First-principles data

rev-vdW-DF2//r2SCAN+rVV10 predicts that GeH₄ on clean Si(100)-p(2×2) with buckled dimers (coverage 0.85 per nm², reacted: split into GeH3 (on Si) and H (on Si), 1 Ge-H bond opened) (remark: the same calculation in r2SCAN+rVV10 missed its lab check; other products may be lower) has an energy change on reactive adsorption of the gas-phase molecule (negative if exothermic) of -1.91 eV. LAK on r2SCAN geometries gives an In atom (bonded to 6 O; 3.49 Å from the defect) at interstitial H (charge +1; as a hydroxyl; nearest metals Zn at 2.4 Å, Ga at 2.5 Å, In at 2.7 Å, Zn at 2.8 Å and Ga at 3.1 Å) in amorphous In-Ga-Zn-O (In:Ga:Zn = 2:1:1) (remark: such values missed their lab check, which had only other elements; a learned potential made the glass) a ¹¹⁵In quadrupole coupling C_Q (eQV_zz/h) of 236 MHz. LC-ωPBE-D3(BJ)/SMD//B3LYP-D4 gives the aqueous cleavage of the Si-O bond of Si(OSi(OH)3)(OH)2-OSi(OH)3 (a cluster model of SiO2) by HF (explicit solvation by 3 further H2O, 1 mol dm⁻³ etchant, by an associative mechanism) (remark: this method missed its lab check) a G(reactant complex) − G(separated reactants) at 25 °C of 7.3 kJ/mol, a ΔG_TS1 relative to the sum of the isolated reactants (Si–F bond making, T = 25 °C) of 53.9 kJ/mol, a relative Gibbs energy of intermediate 1 (adduct, 25 °C, separated reactants = 0) of 36.9 kJ/mol, a ΔG‡(TS2, H transfer) measured from the separated reactants at 25 °C of 37.1 kJ/mol, a ΔG of the second intermediate vs. separated reactants (adduct, 25 °C) of 36.3 kJ/mol and a ΔG(separated reactants → Si-O cleavage TS3) at 25 °C of 39.9 kJ/mol. PBEsol on r2SCAN geometries predicts that a Mo dopant on a Ti site (MoTi) in Ti₂N (P4₂/mnm) (remark: not checked against measurements) has a heat of solution of molybdenum (references: bulk Mo and bulk Ti) of 1.25 eV. B3LYP-D4/C-PCM gives the sixth transition state in the aqueous cleavage of the Si-N bond of Si(NH2)2F-NHSiH3 (a cluster model of silicon nitride) by NH2OH (by its O) (3 further explicit waters, etchant at 1 mol/L, associative path; at this point: H transfer) a Si–N distance to the leaving group of 1.908 angstrom and a magnitude of the imaginary vibrational frequency of 907 cm^-1. optB88-vdW//rev-vdW-DF2 gives MoOCl₄* → MoCl₄* + O* on Mo(110) precovered with 10.7 Si/nm² (1.12 nm² of surface per periodic cell) (remark: the same calculation in rev-vdW-DF2 missed its lab check on clean surfaces' barriers; the surface itself rearranges; an adsorbed state may be short-lived; it may split as it lands; a ligand has nearly left the adsorbed molecule) an activation barrier relative to the adsorbed reactant of 0.50 eV. transition-state theory on r2SCAN+rVV10 gives the reaction [C2H5S]* + Ru(EtCp)2 → EtCp* + [C2H5S]Ru(EtCp) (Ru(EtCp)2 = bis(ethylcyclopentadienyl)ruthenium) at a full inhibitor layer of ethanethiol (bound by EtSH → C2H5S* + ½ H2; 6.1 per nm²) on Cu(111) (clean surface) (A = 1.48 nm², P = 10 Pa) (remark: not checked against measurements; a higher saddle may lie on the way; a surface atom is drawn up, over an unknown barrier; an inhibitor lifts off the surface, over an unknown barrier; from a constrained structure, not a true saddle; with estimated vibrations) a base-10 logarithm of the per-site net rate in s⁻¹ at 150 °C, assuming no competing reactions of -48.6, a base-10 logarithm of the per-site net rate in s⁻¹ at 250 °C, assuming no competing reactions of -38.6 and a base-10 logarithm of the per-site net rate in s⁻¹ at 350 °C, assuming no competing reactions of -31.9. scalar-relativistic LDA predicts that an isolated pair of neutral Ne atoms (lowest electronic state found, relative to the separate atoms) (remark: the same calculation in r2SCAN missed its lab check on noble gases' repulsion below 80 eV) has a pair interaction energy at an interatomic distance of 0.1 Å of 7640.4 eV, a pair interaction energy at an interatomic distance of 0.125 Å of 5358.7 eV, a pair interaction energy at an interatomic distance of 0.15 Å of 3953.1 eV, a pair interaction energy at an interatomic distance of 0.2 Å of 2389.0 eV, a pair interaction energy at an interatomic distance of 0.25 Å of 1564.1 eV and a pair interaction energy at an interatomic distance of 0.3 Å of 1056.3 eV.